Calculations on the aqueous cleavage of the Si-H bond of Si-H at a corner of a ten-atom cage cut from silicon and capped with H, as on a (111) face (a cluster model of silicon) by NH2O⁻ (plus 3 explicit H2O, etchant conc. 1 M, proceeding associatively) with LC-ωPBE-D3(BJ)/SMD//B3LYP-D4 (remark: this method missed its lab check) yield a Gibbs energy barrier at 25 °C (largest rise from the reactants or any minimum reached first) of 112.3 kJ/mol and a log10 of the Eyring rate per bond in s⁻¹ (25 °C, 1 mol/L of etchant) of -6.9.
With r2SCAN with a full core hole, we obtain for an O atom (neighbours Zn at 1.92 Å (which has 4 O), Zn at 1.97 Å (4 O), Ga at 2.03 Å (5 O), In at 2.23 Å (6 O)) in amorphous In-Ga-Zn oxide (In:Ga:Zn = 1:3:6) (defect-free, quenched sample 5, 1 eV broadening, energy scale calibrated to ZnO's measured peak) (remark: not checked against measurements; a learned potential made the glass) a peak cross-section of the O K-edge absorption (1st of 2 peaks) of 1.16 Mb and a peak cross-section of the O K-edge absorption (2nd of 2 peaks) of 0.71 Mb.
With optB86b-vdW on r2SCAN geometries, we obtain for B-site Ga (Ga$_{B}$) in NbB$_2$ (P6/mmm, no. 191) (remark: not checked against measurements) a solution energy (against bulk Ga and bulk B) of 3.56 eV.
With r²SCAN, we obtain for substitutional F on the O site in amorphous In-Zn-O (In:Zn = 1:3) (fourfold oxygen site, bonds before substitution 1.95, 1.99 and 2.04 Å to Zn and 2.08 Å to In, ε$_F$ at the CBM, ½F$_2$ and ½O$_2$ as references) (remark: a learned potential made the glass; not checked against measurements; one site in one model; may include the glass's own relaxation; includes a lasting rearrangement of the glass) a formation energy (charge +1) of -1.69 eV.
With r2SCAN+rVV10//rev-vdW-DF2, we obtain for CH$_3$NCH surface species on a NiAl(100) slab with aluminum termination (remark: the same calculation in rev-vdW-DF2 missed its lab check) a formation energy (against CH4(g), NH3(g) and H2(g)) of 0.88 eV.
Calculations on a Fe–As defect pair (Fe$_{Ga}$–As$_{N}$) in α-GaN (charge 0, spin 5/2, about C3v symmetry, nucleus: Fe with 3 N at 1.95 Å and 1 As at 2.30 Å, part of the defect and with the most spin) with PBEsol on HSE06 geometries (remark: transition-metal guests' couplings missed their lab check; the orbital term is left out, and may be large) yield an isotropic ⁵⁷Fe hyperfine coupling a of -8.37 MHz and an axial ⁵⁷Fe hyperfine coupling b (A∥ = a + 2b) of -0.50 MHz.
Calculations on OH⁻-mediated Si–Ge bond scission in the SiGe model cluster SiH$_2$(GeH$_3$)-GeH$_3$ in water (plus 2 explicit H2O, etchant conc. 1 M, proceeding associatively) with PBE0-D3(BJ)/SMD//B3LYP-D4 (remark: this method missed its lab check; ωB97M-V's barriers for Ge and SiGe are far above those from measured etch rates) yield a Gibbs energy barrier at 25 °C (largest rise from the reactants or any minimum reached first) of 45.6 kJ/mol and a log10 of the Eyring rate per bond in s⁻¹ (25 °C, 1 mol/L of etchant) of 4.8.
With HSE06-D3(BJ)//r2SCAN+rVV10, we obtain for the reaction PH3(g) → PH2* + H* (dissociative adsorption) at the two atoms of one dimer (bare C and bare C) on otherwise H-terminated diamond(001)-(2×1) surface (1.01 nm² slab cell) (remark: not checked against measurements) an adsorption energy before reaction (negative if bound) of -0.27 eV and a reaction energy (from the separated reactants to the product) of -3.39 eV.